DFT results

trigonal AuPd2CuSn2 in P3m1, trigonal, +1% uniaxial deformation along [1-100], cell otherwise fixed by GGA-PBEsol -> density of states within about 0.2 eV of the Fermi level 0.326 states/eV per atom, energy relative to the unstrained cell 0.966 meV/atom, uniaxial stress, positive in tension 1.808 GPa
rhombohedral RuNi2Si4 in R-3m, rhombohedral by LDA -> density of states within about 0.2 eV of the Fermi level 0.454 states/eV per atom
rhombohedral CsReCl6 in R-3m, rhombohedral, at 3 GPa by LDA -> density of states within about 0.2 eV of the Fermi level 0.620 states/eV per atom, spin polarisation near the Fermi level 66.47 %, largest spin moment on one atom 1.417 μB
cubic manganese aluminum in Pm-3m, cubic, +1.5% uniaxial strain parallel to [111] by GGA-PBEsol -> density of states within about 0.2 eV of the Fermi level 1.052 states/eV per atom, mean Fermi velocity 2.612 10⁵ m/s, spin polarisation near the Fermi level -82.76 %, largest spin moment on one atom 1.855 μB, energy relative to the unstrained cell 2.230 meV/atom, uniaxial stress, positive in tension 3.930 GPa; vs expt.: unstrained MnAl (τ, P4/mmm): ordered moment = 1.94 μB (for Mn)
rhombohedral BiMnF6 in R-3, rhombohedral by r²SCAN -> density of states within about 0.2 eV of the Fermi level 0.414 states/eV per atom, spin polarisation near the Fermi level 100 %, largest spin moment on one atom 3.790 μB
rhombohedral Ta2Cr3Ru in R-3m, rhombohedral by LAK -> density of states within about 0.2 eV of the Fermi level 1.252 states/eV per atom
trigonal Fe3Ir2Ni5 in P3m1, trigonal by GGA-PBEsol -> density of states within about 0.2 eV of the Fermi level 1.335 states/eV per atom, spin polarisation near the Fermi level -15.72 %, largest spin moment on one atom 2.530 μB
trigonal Ta2TiSiC4 in P3m1, trigonal, -1% isotropic strain within the (10-10) plane by HSE -> density of states within about 0.2 eV of the Fermi level 0.323 states/eV per atom, energy relative to the unstrained cell 1.950 meV/atom, mean in-plane stress, positive in tension -3.048 GPa
rhombohedral Hg3Cd2S5 in R-3m, rhombohedral by LDA (remark: doubtful) -> density of states within about 0.2 eV of the Fermi level 0.351 states/eV per atom
tetragonal CaMgGa2Al in I-4m2, tetragonal by r²SCAN -> density of states within about 0.2 eV of the Fermi level 0.216 states/eV per atom
Lu4NO3 in Pm-3m, on the lattice of Sc4NO3 by LDA -> density of states within about 0.2 eV of the Fermi level 0.225 states/eV per atom
monoclinic FePd2Ni in P2/m, monoclinic by MN15-L -> density of states within about 0.2 eV of the Fermi level 0.775 states/eV per atom, mean Fermi velocity 3.703 10⁵ m/s, spin polarisation near the Fermi level -67.99 %, largest spin moment on one atom 3.437 μB